Calculations on the etch step HF(g) → F (on 1 Hf) + H (on 1 O), with the surface's H-O formed, and O-H parted (HF splitting its H-F bond, starting over Hf and O) on hydroxylated monoclinic HfO2(-111), with 2.3 terminal OH and 2.3 bridging OH per nm² (1.31 nm² cell) with r2SCAN+rVV10 (remark: not checked against measurements) yield a product energy with respect to the separated reactants of -1.79 eV.

With LAK on r2SCAN geometries, we obtain for ZnO (P63mc) with Hf on 6.25% of the Zn sites (2.6×10²¹ cm⁻³) (periodic array of neutral dopants, at the undoped r2SCAN lattice, site symmetry 3m, no spin-orbit coupling) (remark: the same calculation in HSE06 missed its lab check; another form is close in energy, and other methods may prefer it) a calculated Eg(doped) − Eg(undoped), taken between host-like band edges of -0.151 eV.

Calculations on a defect pair of a nitrogen substitutional on oxygen and an oxygen monovacancy in bixbyite indium oxide (space group Ia-3) (μ_tot(q = +3) = 0 μB, μ_tot(q = +2) = 1 μB, q = +2 in a metastable atomic configuration) with DD-r2SCAN (remark: one charge is never the lowest (negative U); the pair isn't bound at some charges) yield a (3+/2+) thermodynamic transition level above the valence band edge of 2.91 eV and a (3+/2+) thermodynamic transition level below the conduction band edge of 0.61 eV.

Calculations on vanadium diffusing by the vacancy mechanism in ruthenium monosilicide (RuSi) (space group Pm-3m) (substitutional on the Ru site, paired with V_Ru) with optB86b-vdW on r2SCAN geometries (remark: the same calculation in r2SCAN missed its lab check; an upper bound) yield an extrinsic diffusion activation energy (fixed vacancy concentration) of 3.21 eV.

Calculations on the association complex formed by Ti(CH3)Cl3 and Al(C2H5)3 in the gas phase before they exchange ligands to yield Ti(C2H5)Cl3 and Al(C2H5)2(CH3) (singlet state) with PW6B95-D3(BJ)//ωB97X-D3(BJ) (remark: not checked against measurements) yield an enthalpy change from the free reactants at 298 K of -35.8 kJ/mol.

With r2SCAN+rVV10, we obtain for TiO2 (anatase, 16 f.u.) with Ti partially replaced by 1 Bi and 1 Ta (lowest-energy config. found, stress σ = 0, s.g. P1, ideal anatase axes a ≤ b) (remark: not checked against measurements; includes local shifts around the defects) an average polar displacement of Ti along a of 0.007 Å, an average polar displacement of Ti along b of 0.008 Å and a mean Ti polar displacement along the c axis of 0.028 Å.

Calculations on Ge-Ge bond cleavage by F⁻ in the germanium cluster model Ge(OH)2F-GeH3 in water (3 extra explicit H2O, [etchant] = 1 M, associative pathway) with ωB97M-V/SMD//B3LYP-D4 (remark: this method missed its lab check; B3LYP-D4 and ωB97M-V disagree, so the saddle may be misplaced; a lower path may exist; ωB97M-V's barriers for Ge and SiGe are far above those from measured etch rates) yield a contribution of the gas-phase electronic energy to Δ‡G at T = 25 °C of -28.8 kJ/mol, a continuum solvation contribution to the Gibbs energy of activation at 25 °C of 94.5 kJ/mol, a ΔZPVE term in ΔG‡ (25 °C) of 10.9 kJ/mol, a thermal correction to ΔH‡ at 25 °C (ZPE not included) of -6.0 kJ/mol and an entropy correction (-TΔS) to the Gibbs activation energy at 25 °C of 69.6 kJ/mol.

Calculations on an O atom (bonded to 1 In and 3 Zn; 3.55 Å from the defect) at an O vacancy (charge +2; the missing O was bonded to 3 In; nearest metals In at 2.1 Å, In at 2.3 Å, In at 2.4 Å, In at 3.0 Å and In at 3.2 Å) in amorphous In-Ga-Zn oxide (In:Ga:Zn = 5:1:6) with LAK on r2SCAN geometries (remark: such values missed their lab check; a learned potential made the glass) yield a C_Q(¹⁷O) of -2.38 MHz.

Calculations on the dissociation of adsorbed H2 into 2 H adatoms on Ir(111) with PF3 preadsorbed at 2.9 nm⁻² (1.03 nm² of surface per periodic cell) with harmonic transition-state theory on RPBE//rev-vdW-DF2 (remark: a stray imaginary mode, so a lower structure may lie near; the saddle is mainly another motion than the bond's breaking) yield a log10 of the forward rate constant in s⁻¹ at 200 °C of 9.1, a log10 of the forward rate constant in s⁻¹ at 300 °C of 9.6, a log10 of the forward rate constant in s⁻¹ at 400 °C of 10.0, a log10 of the reverse rate constant in s⁻¹ at 300 °C, per site at unit coverages of 6.6 and a log10 of the reactive sticking probability at 300 °C, assuming no blocking by the layer of -2.4.

Calculations on Rh-on-Rh(100) thermal ALD (RhCp(CO)2 → O2 → H2) (doses: 10 Pa for 2 s then 100 Pa for 10 s then 100 Pa for 10 s, with 5 s purges) with a mean-field microkinetic model on optB88-vdW//rev-vdW-DF2 (worse than guessing on published processes) (remark: this model missed its lab check; the precursor already loosens a ligand as it lands; the model has no sink for the precursor's carbon, so any that stays limits growth; saturation is unsure, as dense layers rebuild the surface; no growth of Rh, with solid C favoured; that may be false, as this functional puts deposition too far uphill) yield a net growth per cycle of rhodium at a deposition temperature of 100 °C of 0.00 atoms/nm².

With PBEsol on rescaled r2SCAN geometries, we obtain for Cl at a vacancy trap on the N sublattice of niobium nitride (NbN) (space group P-6m2) (Cl with 6 Nb and 8 N neighbors, incl. vacancy formation, μ_Cl from HCl with H2 released, μ_N from pure N) (remark: not checked against measurements) a solution energy E_sol excluding zero-point energy of 5.24 eV and a solution energy with zero-point vibrational energy (ZPVE) evaluated at the r2SCAN level of 5.27 eV.

Calculations on the gas-phase oxygen atom transfer reaction IrCl3 + N2O → IrOCl3 + N2 with CCSD(T)//ωB97X-D3(BJ) (remark: the same calculation in ωB97M-V missed its lab check on transition metals' reaction enthalpies; strong spin-orbit coupling is left out) yield a ΔrH(298 K) of -235.0 kJ/mol.